Computed values

Task: estimate the r²SCAN result for Sc3AlO (Pm-3m).
Answer: −ΔE for reaction with Mg(s) 0.00 eV per Mg atom and weight gain in the first step of magnesium uptake 0.0 %

Q: What does r²SCAN give for Y4HfC9 (I4/mmm, No. 139)?
A: The ΔH_f is -0.35 eV per atom.

Q: What does r2SCAN+rVV10 with HSE06 band edges give for the α-CaF2(110)/hexagonal LaBr3(11-20) heterointerface, fit 2?
A: The hole barrier from CaF2 into LaBr3 is -1.13 eV and the electron barrier from LaBr3 into CaF2 is 3.96 eV.

Q: What does r2SCAN+rVV10 give for body-centered cubic Ta(110) covered by cubic NiAl(110)?
A: The interfacial work of separation is 4.33 J/m^2, the shortest distance across the interface is 2.66 Å and the ΔΦ (NiAl relative to Ta) is -0.0782 eV.

Q: What does HSE06 + spin-orbit coupling give for the Ga0.6875Al0.3125N/AlN interface, (0001) orientation, at the in-plane lattice constant of AlN (remark: this method failed a lab check: barrier for holes)?
A: The hole barrier from Ga0.6875Al0.3125N into AlN is 0.607 eV.

Q: What does r2SCAN+rVV10 give for hexagonal AlN(10-10) covered by cubic RuAl(100)?
A: The shortest distance across the interface is 2.25 Å and the interface dipole Δ is 0.513 eV.

Q: What does r2SCAN+rVV10 give for Fm-3m TiN(100) on I4/mmm Ba2SnO4(001)?
A: The shortest distance across the interface is 1.86 Å and the interface dipole Δ is 2.31 eV.

Q: What does an estimate of the branch point (r2SCAN+rVV10) give for Pb3Cd4Te5F4 (P-4m2, No. 115)?
A: The E_CNL − E_V is 0.38 eV.

Q: What does r2SCAN+rVV10 give for 4H-CdBr2(0001) [4H polytype] covered by face-centered cubic Pt(110)?
A: The shortest distance across the interface is 2.66 Å and the interface dipole Δ is 0.993 eV.

Task: estimate the r2SCAN+rVV10 result for tetragonal SrHBr(001) covered by orthorhombic FeAl3Si2(001) (remark: this method failed a lab check: work of separation).
Answer: interfacial work of separation 0.286 J/m^2

Q: What does r²SCAN give for ZrSb (P63/mmc, No. 194)?
A: The ΔH_f is -0.80 eV per atom.

Q: What does r2SCAN+rVV10 give for B1 MgO(100) covered by tetragonal YSi2(001) (remark: this method failed a lab check: work of separation)?
A: The interfacial work of separation is 0.480 J/m^2.

Task: estimate the r2SCAN+rVV10 result for I4/mmm In(101) on P63/mmc LiNbO2(0001) (remark: this method failed a lab check: work of separation).
Answer: interfacial work of separation 0.685 J/m^2

Task: estimate the r2SCAN+rVV10 with HSE06 band edges result for a hexagonal Ti(0001)/hexagonal BN(0001) Schottky contact (remark: this method failed a lab check: a barrier's change between two metals on one substrate).
Answer: Schottky barrier height for electrons 2.01 eV and Schottky barrier height for holes 3.51 eV

Task: estimate the PBEsol result for NiAl3 (Pnma).
Answer: ρ 4.04 g/cm^3, E_hull (compound itself excluded from the hull) -19 meV/atom and D(E_F) 0.28 per eV per atom
When it is measured, the density is 4 g/cm³.

Task: estimate the r2SCAN+rVV10 with HSE06 band edges result for a hexagonal V2AlC(0001)/cubic ZnS(110) Schottky contact, fit 3 (remark: this method failed a lab check: a barrier's change between two metals on one substrate).
Answer: Schottky barrier height for electrons 0.812 eV and Schottky barrier height for holes 2.59 eV

Task: estimate the r2SCAN+rVV10 result for trigonal BaMg2Sb2(0001) covered by cubic SrS(100).
Answer: interfacial work of separation 0.771 J/m^2, shortest distance across the interface 2.57 Å and interface dipole Δ -1.19 eV

Task: estimate the r2SCAN+rVV10 result for P3121 GeO2(10-10) on Cmcm Ta3N5(110).
Answer: interfacial work of separation 2.18 J/m^2, shortest distance across the interface 1.82 Å and interface dipole Δ 0.820 eV

Q: What does r2SCAN with HSE06 band edges give for Au on InAs(110) (remark: this method failed a lab check: a barrier's change between two contacts on one III–V crystal; this method failed a lab check: a barrier's change between two nitrides or other such compounds on Si or Ge)?
A: The Schottky barrier height for electrons is -0.247 eV and the Schottky barrier height for holes is 0.496 eV.
Experimentally, Au on InAs has a Schottky barrier for holes of 0.47 eV (Fermi level above valence maximum at interface, from Schottky barrier data).

Q: What does r²SCAN give for Zn on Si(110)?
A: The interfacial energy is 0.852 J/m^2.

Task: estimate the r2SCAN+rVV10 result for cubic NaCl(100) covered by cubic CoSi2(111) (remark: this method failed a lab check: work of separation).
Answer: interfacial work of separation 0.277 J/m^2

Task: estimate the r2SCAN+rVV10 with HSE06 band edges result for the cubic CdF2(110)/cubic GaN(110) heterointerface.
Answer: hole barrier from CdF2 into GaN -3.30 eV and electron barrier from GaN into CdF2 -1.08 eV

Task: estimate the r2SCAN+rVV10 result for Fm-3m CaO(100) on F-43m BN(100), fit 2.
Answer: interfacial work of separation 1.60 J/m^2, shortest distance across the interface 1.43 Å and interface dipole Δ -2.80 eV

Task: estimate the r2SCAN+rVV10 result for tetragonal SrO2(001) covered by tetragonal TiAl(001).
Answer: shortest distance across the interface 1.84 Å and interface dipole Δ 2.07 eV

Task: estimate the r2SCAN+rVV10 result for the 2D heterostructure Bi2Te2Se/phosphorene.
Answer: binding energy per unit area 16.9 meV/Å², d_interlayer 3.53 Å and interface dipole Δ -0.0541 eV

Q: What does r2SCAN+rVV10 give for Fm-3m NaBr(100) on Fm-3m Li2Se(110), fit 2?
A: The interfacial work of separation is 0.465 J/m^2, the shortest distance across the interface is 2.79 Å and the interface dipole Δ is -1.18 eV.

Q: What does r2SCAN+rVV10 with HSE06 band edges give for an orthorhombic Pd3Te2(010)/trigonal MgI2(01-11) Schottky contact (remark: this method failed a lab check: a barrier's change between two metals on one substrate)?
A: The Schottky barrier height for electrons is 2.17 eV and the Schottky barrier height for holes is 1.97 eV.

Q: What does r2SCAN+rVV10 with HSE06 band edges give for a W5Si3-type V5Si3(100)/cubic GaN(110) Schottky contact (remark: this method failed a lab check: a barrier's change between two metals on one substrate)?
A: The Schottky barrier height for electrons is 0.982 eV and the Schottky barrier height for holes is 2.02 eV.

Q: What does r2SCAN+rVV10 give for Fm-3m Ag(100) on P63/mmc MnBi(10-10), fit 2?
A: The interfacial work of separation is 1.26 J/m^2, the shortest distance across the interface is 2.80 Å and the ΔΦ (Ag relative to MnBi) is -0.164 eV.

Task: estimate the r²SCAN result for Sc3Au on amorphous HfO2 (remark: a learned potential made the glass; this method failed a lab check: effective work function on HfO₂).
Answer: effective work function (EWF) 3.38 eV

Task: estimate the r²SCAN result for the (100) surface of La2ScAlO6 (I4/m).
Answer: ionization energy 6.09 eV

Task: estimate the r²SCAN result for BiIn4Sb3O16 (P-1, No. 2).
Answer: incompressibility 180 GPa